Computed values

- GeSi$_3$O$_8$ [C2/m, No. 12], ε_[001] = +1%, uniaxial: rigid-ion Morse (force field) V/N 8.7 A^3/atom
- Sb$_2$Ga$_2$N$_3$As [Cm, No. 8]: PET-OMAD-S (machine-learned potential) G$_{VRH}$ 25.52 GPa, VRH-averaged elastic modulus E 61.73 GPa
- In$_4$GaAlAs$_6$ [P3m1, No. 156]: DFT (LDA) heat of formation -0.24 eV per atom
- sphalerite-type cadmium selenide: MACE-MPA-0 (machine-learned potential) (remark: without LO-TO splitting) ω$_{max}$(Γ) 146 cm^-1 [experimental value: zone-centre TO phonon = 169 cm⁻¹ (zincblende, 300 K)]
- alumina [R3m, No. 160], ε_[0001] = +2.4%, uniaxial: DFT-PBEsol a-axis lattice constant 3.002 Å, c-axis lattice parameter 17.70 Å, calculated density 3.676 g/cm3, mean distance to the closest neighbouring atom 1.874 Å, minimum first-shell distance around Al 1.734 Å, longest center-to-vertex distance in the Al coordination polyhedron 2.009 Å [experimental value: unstrained Al2O3 (corundum, R-3c): density = 3.99 g/cm³ (ruby)]
- SnHfSiO$_6$ [P1, No. 1]: DFT-r2SCAN (remark: doubtful: it includes the strain energy of another functional's geometry) heat of formation -2.74 eV per atom
- Re$_2$Se$_3$Te [P3m1, No. 156]: PBE+D3(BJ) V/N 20.4 A^3/atom
- A15 Nb$_3$Ga, ε_[001] = +3%, uniaxial: DFT (LDA) N(E) within ~0.2 eV of E$_F$ 1.474 states/eV per atom
- W5Mo3 [R32]: EAM (force field) bulk modulus B$_0$ 279 GPa
- titanium dioxide [P4$_2$/nmc, No. 137]: DFT-r2SCAN (remark: doubtful: the cell is unstable against strain in DFT) C11 308.4 GPa, C12 346.6 GPa, C13 72.23 GPa, C33 191.1 GPa, C44 -59.97 GPa
- hexagonal hafnium diboride: optB88-vdW N(E) within ~0.2 eV of E$_F$ 0.102 states/eV per atom
- TaCu [P-6m2]: PET-OMat-S (machine-learned potential) C44 55.19 GPa
- Al3P2As [P3m1], +2.25% shear strain between [1-100] and [11-20]: GW (G0W0 from LDA) computed VBM–CBM gap 1.66 eV
- Ba$_2$LaAsO$_6$ [Fm$\bar{3}$m, No. 225]: SevenNet-0 (machine-learned potential) (remark: without LO-TO splitting) ω$_{max}$(Γ) 696 cm^-1
- CaPd$_2$ [Fd$\bar{3}$m, No. 227], with the lattice vectors of BaPd$_2$: DFT-PBEsol N(E) within ~0.2 eV of E$_F$ 0.588 states/eV per atom
- NiAs-type chromium(II) selenide: DFT-PBE (remark: not the ground state) computed VBM–CBM gap 0.00 eV